Crystal	Case	Method	Remark	Result
InGaZnO4 in a low-density amorphous state at 5.53 g/cm³	O atom (bonded to 2 In, 1 Ga and 1 Zn at 1.84 to 2.45 Å), quenched, defect-free, sample ID 5	LAK on r²SCAN geometries	such values missed their lab check; a learned potential made the glass	¹⁷O quadrupolar coupling constant C_Q 3.29 MHz
unsupported 4-cation-layer (011) slab cleaved from ferroelectric o-ZrO2 (Pca21)	polar axis along c, clean surfaces, labeled by the as-cut polarization	r²SCAN+rVV10	not checked against measurements; the film left that phase as it relaxed, and what it became depends on the search	surface excess stress per side of the slab, parallel to the 5.27 Å cell axis (negative if compressive) -2.11 N/m; half the slab's total excess 2D stress perpendicular to the 5.27 Å lattice vector (tensile positive) 6.47 N/m; unsigned excess shear stress τ per film face along the cell's 5.27 Å side 0.01 N/m
gas-phase dissociative ionization e⁻ + CF2=CFCH=CH2 → CH2CHCCF2⁺ + F + 2 e⁻	parent molecule: 1,1,2-trifluoro-1,3-butadiene	B2GP-PLYP-D3(BJ)//ωB97X-D3(BJ)	this method's mean absolute error is over its lab check's limit	0 K thermochemical limit for the reaction 13.29 eV
bare NiSi(010), in the setting Pnma, whose b is the shortest axis	HfCl4 adsorbed on a full inhibitor layer of aniline (bound by aniline → C6H6N* + H*; 2.7 per nm²), 1.13 nm² cell	rev-vdW-DF2//r²SCAN+rVV10	not checked against measurements; the slab has a lower form	ΔE_ads for the molecularly adsorbed state (negative = stable) -0.98 eV